Cd₄SeTe₃ in P4̄3m, +3% biaxial (111) strain at constant perpendicular cell length
functional: PET-OMAD-S (machine-learned potential)
lowest zone-center optical phonon frequency (negative if imaginary): 38.58 1/cm

PbSe₅Zn₄ in Imm2
functional: vdW-DF2
remark: doubtful
electron band mass: 0.69 mₑ

MoS₄W in P6̄m2, pressurized to 1 GPa
functional: SevenNet-0+D3(BJ) (machine-learned potential)
cell volume per atom: 17 A^3/atom

W2NbCN2 in Pm
functional: r2SCAN meta-GGA
ρ: 12.37 g/cm³
nearest-neighbor distance averaged over all atoms: 2.047 Å
length of lattice vector a: 5.110 Å
unit cell dimension b: 2.875 Å
c: 5.236 Å
lattice parameter β (conventional cell): 119.1 degrees

InO₇ScSi₂ in C2
functional: GW (G₀W₀@PBE)
calculated min. direct gap: 5.537 eV

bismuth tellurium iodide, two-dimensional crystal, in-plane ε_xx = ε_yy = +2%
functional: DFT (PBEsol)
remark: without LO-TO splitting
top zone-centre optical mode: 148 1/cm

Al₇CoTa₄ in Imm2
functional: MACE-MPA-0 (machine-learned potential)
cell volume per atom: 16 A^3/atom

HgS₂Se₂SiZn in P4̄
functional: mBJ
m_h* (harmonic average over directions): 0.646 mₑ